| formula | space group | system | method | remark | result |
|---|---|---|---|---|---|
| Sc₄InGaN₂(11-20) | P-6m2 | d_slab = 6.4 Å | r²SCAN+SOC | - | average DOS within approximately ±0.2 eV of the Fermi level 0.651 states/eV per atom |
| W₂Mo₁₃(110) | P-1 | d_slab = 8.4 Å | r2SCAN meta-GGA | doubtful: a label or description may not fit the structure that was computed | average DOS within approximately ±0.2 eV of the Fermi level 0.793 states/eV per atom |
| CaMgPd | Pnma | (010) surface, 8.6 Å film | r²SCAN+SOC | doubtful | average DOS within approximately ±0.2 eV of the Fermi level 0.454 states/eV per atom |
| Sc₂ZnN | Cmcm | - | r²SCAN+D3(BJ) | - | average DOS within approximately ±0.2 eV of the Fermi level 0.433 states/eV per atom |
| TaPt₂(001) | Pnma | d_slab = 4.3 Å | mBEEF | - | average DOS within approximately ±0.2 eV of the Fermi level 0.560 states/eV per atom |
| BaPdP(11-20) | P6₃/mmc | d_slab = 4.2 Å | r2SCAN meta-GGA | - | average DOS within approximately ±0.2 eV of the Fermi level 0.807 states/eV per atom |
| Hf4Se | I-42d | (100) surface, 8.2 Å film | HSE06 hybrid DFT | - | average DOS within approximately ±0.2 eV of the Fermi level 0.856 states/eV per atom |
| MgCu₃Ga₂(10-10) | P6₃/mmc | d_slab = 10.8 Å | WC | - | average DOS within approximately ±0.2 eV of the Fermi level 0.298 states/eV per atom |
| Ti4C | R-3m | (10-11) surface, 10.3 Å film | vdW-DF-cx | - | average DOS within approximately ±0.2 eV of the Fermi level 1.105 states/eV per atom |
| VCr4Al | - | (101) film, about 8 Å thick, with Fe for the outermost Cr | DFT (PBEsol) | - | average DOS within approximately ±0.2 eV of the Fermi level 0.996 states/eV per atom; spin polarization near the Fermi level -1.07 %; maximum local spin moment 2.131 μ_B |
| MnNi₅ | Cmmm | - | DFT-LDA | - | average DOS within approximately ±0.2 eV of the Fermi level 1.340 states/eV per atom; spin polarization near the Fermi level -12.31 %; maximum local spin moment 2.808 μ_B |
| Ca₂Au₆Sb | - | thin (10-10)-oriented layer, about 11 Å thick, orientation given in the ordered crystal's axes, with platinum in place of the outermost gold | DFT (PBEsol) | - | average DOS within approximately ±0.2 eV of the Fermi level 0.371 states/eV per atom |
| LaY₄Al₂(11-20) | R-3m | d_slab = 8.0 Å | r2SCAN meta-GGA | - | average DOS within approximately ±0.2 eV of the Fermi level 1.242 states/eV per atom |
| La₂Au₄Ag₃(001) | Fmmm | d_slab = 7.2 Å | DFT (PBEsol) | doubtful | average DOS within approximately ±0.2 eV of the Fermi level 0.518 states/eV per atom |
| MnFeGa | I4mm | (110) surface, 5.5 Å film | DFT (PBEsol) | doubtful | average DOS within approximately ±0.2 eV of the Fermi level 0.925 states/eV per atom; spin polarization near the Fermi level 17.89 % |
| TiV₂C₂(010) | Immm | d_slab = 4.0 Å | r2SCAN meta-GGA | - | average DOS within approximately ±0.2 eV of the Fermi level 0.749 states/eV per atom |
| VNi₅ | - | thin (110)-oriented layer, thickness ≈ 9 Å, indexed as {311} in the underlying cubic cell, Cu substituted for the outermost Ni | r2SCAN meta-GGA | - | average DOS within approximately ±0.2 eV of the Fermi level 0.796 states/eV per atom |
| LaSnO | - | thin (100)-oriented layer, about 10 Å thick, orientation given in the ordered crystal's axes, with gadolinium in place of the outermost lanthanum | PBEsol+U | doubtful | average DOS within approximately ±0.2 eV of the Fermi level 0.222 states/eV per atom |
| NiCu5 | Amm2 | (010) surface, 5.0 Å film | vdW-DF2 | - | average DOS within approximately ±0.2 eV of the Fermi level 0.506 states/eV per atom |
| TiCo3 | P63/mmc | (10-10) surface, 10.9 Å film | r2SCAN meta-GGA | doubtful | average DOS within approximately ±0.2 eV of the Fermi level 0.887 states/eV per atom; spin polarization near the Fermi level -59.59 %; maximum local spin moment 1.788 μ_B |
| HfTi₂C₃(110) | I4/mmm | d_slab = 13.3 Å | DFT-LDA | - | average DOS within approximately ±0.2 eV of the Fermi level 0.151 states/eV per atom |
| D023 ZrAl₃ | - | - | DFT (PBEsol) | - | average DOS within approximately ±0.2 eV of the Fermi level 0.269 states/eV per atom |
| YB4 | P4/mbm | (101) surface, 3.5 Å film | r2SCAN meta-GGA | - | average DOS within approximately ±0.2 eV of the Fermi level 0.357 states/eV per atom |
| ZrCuGa(110) | F-43m | d_slab = 6.3 Å | HSE06 hybrid DFT | - | average DOS within approximately ±0.2 eV of the Fermi level 0.585 states/eV per atom |